With r2SCAN+rVV10, we obtain for the reaction Mg-O + HCl → Mg-Cl + H-O of one molecule with one Mg-O bond in MgSiO<sub>3</sub> in non-crystalline form (at one 1.91 Å bond chosen for a low-lying TS, where the attacked Mg has 5 O neighbors and the leaving O has 1 Si and 2 Mg, at 88° and 170° to the bond) (remark: a learned potential made the glass) a calculated gamma-point energy gap of the simulation cell before exposure to the molecule of 4.24 eV.